Computed values

- BaRu₂Sb₂ in I4/mmm, No. 139: r²SCAN mass per unit volume 7.86 g/cm3, energy relative to the most stable decomposition products 50 meV/atom, energy of cohesion 4.47 eV atom⁻¹, N(EF) 0.32 per eV per atom
- BaPbTeSe in P4mm: r2SCAN+rVV10 mass per unit volume 6.24 g/cm3, energy relative to the most stable decomposition products 35 meV/atom, energy of cohesion 4.04 eV atom⁻¹
- TiV₂O₇ in C2, No. 5: r²SCAN mass per unit volume 3.25 g/cm3, energy relative to the most stable decomposition products 12 meV/atom, energy of cohesion 6.13 eV atom⁻¹
- La₅BiS₉ in Cmc2₁, No. 36: r2SCAN+rVV10 mass per unit volume 5.17 g/cm3, energy relative to the most stable decomposition products 16 meV/atom, energy of cohesion 5.59 eV atom⁻¹
- β-chromium arsenate: r²SCAN mass per unit volume 4.72 g/cm3, energy relative to the most stable decomposition products 19 meV/atom, energy of cohesion 4.73 eV atom⁻¹
- CsHfReN4 in P-3: r2SCAN+rVV10 mass per unit volume 6.53 g/cm3, energy relative to the most stable decomposition products 81 meV/atom, energy of cohesion 5.76 eV atom⁻¹
- TaPt₃ in Pmmn, No. 59: r²SCAN mass per unit volume 20.39 g/cm3, energy relative to the most stable decomposition products -75 meV/atom, energy of cohesion 7.02 eV atom⁻¹, N(EF) 0.32 per eV per atom
- CsSiTe₂ in P1, No. 1: r²SCAN mass per unit volume 3.46 g/cm3, energy of cohesion 3.10 eV atom⁻¹
- MgNi2O3 in Fm-3m: r²SCAN mass per unit volume 5.77 g/cm3, energy relative to the most stable decomposition products 7 meV/atom, energy of cohesion 5.04 eV atom⁻¹
- PtGe₂Te₂I₂Cl₂ in P3̄m1, No. 164: rev-vdW-DF2 mass per unit volume 5.80 g/cm3, energy relative to the most stable decomposition products 39 meV/atom
- Ag7Nb8O24 in Pm: r²SCAN mass per unit volume 6.47 g/cm3, energy relative to the most stable decomposition products 23 meV/atom, energy of cohesion 5.70 eV atom⁻¹, N(EF) 0.11 per eV per atom
- Ni2GaBi in P4/nmm: r²SCAN mass per unit volume 9.56 g/cm3, energy relative to the most stable decomposition products 136 meV/atom, energy of cohesion 3.72 eV atom⁻¹, N(EF) 0.49 per eV per atom